{"formula": "bismuth phosphide Bi3P", "sg": "No. 8", "xc": "PBE", "remark": "doubtful", "density of states within about 0.2 eV of the Fermi energy [states/eV per atom]": 0.065}
{"formula": "CuAu-ordered AlInAs2", "sg": "P-4m2", "case": "+2.4% biaxial strain in the (001) plane", "xc": "PBEsol", "V/N [Å³/atom]": 26}
{"formula": "WMoN2", "sg": "P-3m1", "xc": "PBEsol", "remark": "without LO-TO splitting", "top zone-centre optical mode [cm^-1]": 631}
{"formula": "Pb3Ge3WO12", "sg": "No. 146", "xc": "PET-OMat-S (machine-learned potential)", "elastic stiffness constant C44 [GPa]": 12.82, "VRH Poisson's ratio": 0.341, "polycrystalline longitudinal sound velocity [km s⁻¹]": 2.587, "transverse sound velocity vt of the polycrystalline aggregate [km s⁻¹]": 1.270, "Debye temperature (elastic) [K]": 161.7}